{"compound": "product complex for the gas-phase ligand-exchange reaction InF₃ + AlH₃ → InHF₂ + AlH₂F", "system": "2S+1 = 1", "method": "ωB97X-D3(BJ)", "Mayer bond index of the additional F–Al bond joining the two reactants": 0.76, "Hirshfeld partial charge summed over the first reactant's atoms [e]": -0.21}